[r²SCAN] SmPu2O6 (samarium plutonium oxide) (No. 164): volume = 13.1 Å³ per atom
[r²SCAN] Mg-Co-Ga compound MgCoGa5 (No. 123): nearest neighbours (Co–Ga) = 2.44 Å, nearest neighbours (Ga–Ga) = 2.59 Å, nearest neighbours (Mg–Ga) = 2.87 Å
[HSE] C12H17Cl3N2Pd (No. 2): calculated least direct gap = 3.96 eV, calculated band gap with spin-orbit coupling = 3.87 eV
[r²SCAN] C1 Mn20 Si12 (No. 10): nearest neighbours (Mn–C) = 2.02 Å, nearest neighbours (Mn–Si) = 2.40 Å, nearest neighbours (Mn–Mn) = 2.41 Å
[r²SCAN] Rb2KPaF8 (rubidium potassium protactinium fluoride) (No. 119): distance to the next conduction band = 0.00 eV, hole mass = 36 m_e, hole density of states mass = 26 m_e, effective density of valence states at 300 K = 3.4e+21 per cm³, distance to the next valence band = 0.00 eV
[r²SCAN] Li3AuO3 (lithium gold oxide) (No. 136): bulk modulus = 82 GPa
[r²SCAN shifted to the HSE06 gap] RbYO2 (rubidium yttrium oxide) (No. 166): refractive index at 589 nm (across c) = 1.87, refractive index at 589 nm (along c) = 1.81
[r²SCAN shifted to the HSE06 gap] La5Si2BO13 (Pm): onset of direct absorption at 1 per μm = 6.33 eV, calculated onset above band gap = 0.20 eV, onset of direct absorption at 10 per μm = 6.58 eV, direct absorption at 589 nm = 0.00 per μm, efficiency of an ideal solar cell 0.5 μm thick by direct absorption = 0.0 %
[r²SCAN+rVV10] Br3 Hg3 Sb2 Tl1 (No. 57): mean electron effective mass = 0.28 electron masses
[r²SCAN] Zn-Ga-Al compound ZnGa2Al9 (No. 123): permittivity at 633 nm (ε1) = -60, permittivity at 633 nm (ε2) = 36
[r²SCAN] Y-Sc-Rh-Ga compound YScRh4Ga2 (No. 123): absorption of a small sphere in water (400 to 700 nm) = 16 μm²/μm³, absorption of a small sphere in water (700 to 1350 nm) = 4.6 μm²/μm³
[r²SCAN+rVV10] Sr-Mg-Ag-Bi compound Sr2MgAg3Bi4 (No. 115): resistivity times mean free path along worst axis = 454 ×10⁻¹⁶ Ω m²